According to r2SCAN+U, TlFeTc2O8 (#2) has a net moment of 0.25 μB/atom.
At the r2SCAN meta-GGA level, Ba2Pt3CuSn4 (#115) shows a nearest neighbours (Cu–Sn) of 2.70 Å, a nearest neighbours (Pt–Sn) of 2.70 Å and a nearest neighbours (Ba–Pt) of 3.52 Å.
According to r2SCAN+rVV10, InSb3F18 (#165) has a shear modulus of 15.7 GPa, a Young's modulus of 38.6 GPa, a Poisson ratio of 0.23, a density of 4.65 g/cm³, a hydrostatic bulk modulus of 23.7 GPa and a universal anisotropy index of 0.07.
At the r2SCAN+U level, BiCr2IrO8 (Cmmm) shows a calculated whole band gap of the insulating spin of 0.87 eV.
According to r2SCAN+rVV10, AuGaTe2 (#1) has a volume of 29.4 Å³/atom.
At the r2SCAN meta-GGA level, alpha-CaH2 shows a mean electron mass of 0.78 m_e.
At the r2SCAN+rVV10 level, C15H17NO (#4) shows a mean Bader basin volume (C) of 10.0 Å³, a mean Bader basin volume (H) of 6.6 Å³, a mean Bader basin volume (O) of 19.3 Å³ and a mean Bader basin volume (N) of 10.5 Å³.
At the r2SCAN meta-GGA level, CuMnSn2Se5 (#36) shows a sizes of spin moments (with spin-orbit coupling, Mn) of 3.71 μB and a net spin moment (with spin-orbit coupling) of 3.09 μB per formula unit.